crystal, symmetry, theory, largest persistent d-electron local moment in the paramagnet [μB], largest instantaneous d-electron local moment [μB]
FeRh4Si2, "R-3m, #166", PBEsol+DMFT, 2.814, 2.967